DFT results

formula	symmetry	functional	result
monoclinic Al2Zn3Ag2	C2/m	DFT-r2SCAN	field gradient Vzz (Ag) -0.43 ×10²¹ V/m²; field gradient's asymmetry (Ag) 0.63; field gradient Vzz (Al) 1.21 ×10²¹ V/m²; field gradient's asymmetry (Al) 0.38; quadrupole coupling size (Al) 4.28 MHz; highest NQR line (Al) 1.25 MHz
Pd8AgSn2	Immm	DFT-r2SCAN	electrons per atom (filled shells, Sn 5p) 2.5; band centre from the Fermi level (filled shells, Sn 5p) -3.98 eV
CuIrF6	C2/c	DFT-r2SCAN	bulk modulus 48 GPa
cubic RhV15	Pm-3m	DFT-r2SCAN	magnetisation 0.13 T; spin polarisation at Fermi level -21 %
monoclinic Sn2NpK3Se6	C2/m	r2SCAN+rVV10	volume 29.3 Å³/atom
triclinic C12H11Cl3N3Ru	P-1	r2SCAN+rVV10	other spins edge below the valence band top 0.31 eV; other spins edge above the conduction band bottom 1.11 eV
monoclinic TiFeBi2O6	P21/c	r2SCAN+U shifted to the HSE06 gap	refractive index at long wavelengths 2.56; electronic permittivity 6.56; refractive index at 589 nm 2.73; birefringence at long wavelengths 0.056; birefringence at 589 nm 0.086; onset of direct absorption at 1 per μm 2.63 eV
Pd12PtIn3	P4/mmm	DFT-r2SCAN	formation energy -0.37 eV/atom
orthorhombic Ga6InAg	Pmm2	DFT-r2SCAN	mean Bader basin volume (Ag) 20.1 Å³; mean Bader basin volume (In) 21.9 Å³; mean Bader basin volume (Ga) 18.4 Å³
tetragonal AuMg3Y4	P4/mmm	DFT-r2SCAN	reflectance (450 nm) 48 %; reflectance (550 nm) 52 %; reflectance (633 nm) 54 %; reflectance (650 nm) 54 %
monoclinic SnGa2Pd8	C2/m	DFT-r2SCAN	interband ε2 (3 eV) 9.7; interband ε2 (5 eV) 6.2
monoclinic WAs2O8	C2/m	r2SCAN+rVV10	electrons per atom (filled shells, O 2p) 4.9; band centre from the valence band top (filled shells, O 2p) -2.62 eV